With r2SCAN, we obtain for a neutral vacant Rh site (Va(Rh)) (site 1 of 2) in orthorhombic La₅Rh₂Au (Fmmm, orthorhombic) (32-site supercell) a DOS within ~0.4 eV of E_F of 1.104 states/eV per atom.
Calculations on a Sb substitutional on Sn (Sb(Sn)) in tetragonal Au₂Cu₂Sn (P4/mbm, tetragonal) (1 out of 6) with optB88-vdW yield a DOS within ~0.4 eV of E_F of 0.277 states/eV per atom.